| Compound | Space group | System | Functional | Result |
|---|---|---|---|---|
| monoclinic C16H8N4Se | P2_1 | - | HSE06 | calculated bandgap energy 0.78 eV |
| monoclinic B16FeMn3 | P2/m | - | r2SCAN | calculated density 4.55 g/cm³; E_compound − E_competing phases 7 meV/atom; cohesive energy 5.87 eV/atom; electronic density of states at the Fermi level N(E_F) 0.15 per eV per atom |
| orthorhombic F3Pb2 | Pca2_1 | - | r2SCAN+rVV10 | calculated bandgap energy 0.00 eV |
| Mn2NbSn | Fm-3m | (331) surface | r2SCAN+rVV10 | WF 4.45 eV |